| Compound | Space group | System | Method | Remark | Result |
|---|---|---|---|---|---|
| In3Cd2RhCe | #115 | +3% biaxial strain in the (100) plane, other dimensions held | PBEsol | - | mean density of states in a window of roughly ±0.2 eV centred on E_F 1.399 states/eV per atom; DOS spin polarization near E_F 61.11 %; maximum site-projected spin moment 0.597 μ_B; strain energy per atom 20.53 meV per atom; mean biaxial stress (tension positive) 4.742 GPa |
| Nb2Se2STe | - | sheet, -1% uniaxial strain in its plane, at right angles to a shortest lattice vector | PBE | - | mean density of states in a window of roughly ±0.2 eV centred on E_F 0.866 states/eV per atom; strain energy per atom 0.955 meV per atom; 2D uniaxial stress σ (positive in tension) -0.794 N/m |
| SnZrTe4 | #115 | - | LAK | - | mean density of states in a window of roughly ±0.2 eV centred on E_F 0.449 states/eV per atom |
| HgPbO3 | R32 | +2% biaxial strain in the (0001) plane | LAK | doubtful | mean density of states in a window of roughly ±0.2 eV centred on E_F 0.082 states/eV per atom |